DFT results

With DFT-LDA, we obtain for the (110) surface of ZrNbMn2 (space group P4/mmm) (8.7 Å film) a net magnetic moment of 0.42 μB/atom.

With r2SCAN meta-GGA, we obtain for monoclinic Zn2SiF8 (space group C2/m, #12) a mean distance from Zn to its 6 nearest neighbours of 2.054 Å.